CaAgZn (C2/m) by PBEsol -> V/N 21.2 Å³/atom
MoW2NbC4 (Pmm2) by PBEsol -> V/N 10.5 Å³/atom
Nb2S2SeTe (P3m1), P3m1 configuration, 27% heteroatomic pairs by PBE+D3(BJ) -> V/N 20.8 Å³/atom
BaCaMg4P4 (P2/m), +3% equibiaxial strain in (100) by GLLB-SC -> hole conductivity effective mass (directional harmonic mean) 0.450 mₑ
La2ScAlO6 (R-3), [1-100] axis strained uniaxially by +0.5% by PBE -> V/N 12.3 Å³/atom
CaFe4O8 (R-3m) by PBE -> DOS within ~0.4 eV of E_F 0.652 states/eV per atom, spin polarization near the Fermi level -99.50 %, largest atomic spin magnetic moment 1.433 μ_B
MnFePtCo5 (Pmmm) by PBEsol -> largest atomic spin magnetic moment 2.557 μ_B
GaAl2PAs2 (P3m1), -2.4% biaxial strain in the (0001) plane by GFN1-xTB (tight binding) -> strain energy per atom 11.70 meV/atom, mean biaxial stress (tension positive) -3.681 GPa